Calculated properties

[PBEsol+DMFT at 600 K, paramagnetic] orthorhombic HfO6V2 (space group Pbcn, no. 60), double counting: following, bands: pbesol, kelvin: 600: paramagnetic DFT+DMFT gap = 0.35 eV, DMFT long-time local moment along one axis in the paramagnetic state, maximum over sites = 0.97 μB, largest DMFT instantaneous on-site magnetic moment (z component) = 1.55 μB
[PBEsol+DMFT at 600 K, paramagnetic] tetragonal Cr2O6Pd (space group P4_2/mnm, no. 136), double counting: following, bands: pbesol, kelvin: 600: paramagnetic DFT+DMFT gap = 0.0 eV, DMFT long-time local moment along one axis in the paramagnetic state, maximum over sites = 1.92 μB, largest DMFT instantaneous on-site magnetic moment (z component) = 2.36 μB
[PBEsol+DMFT at 600 K, paramagnetic] ilmenite-type cobalt titanate, double counting: following, bands: pbesol, kelvin: 600: paramagnetic DFT+DMFT gap = 3.0 eV, DMFT long-time local moment along one axis in the paramagnetic state, maximum over sites = 2.85 μB, largest DMFT instantaneous on-site magnetic moment (z component) = 2.88 μB; vs expt.: CoTiO3 (R-3): band gap = 2.25 eV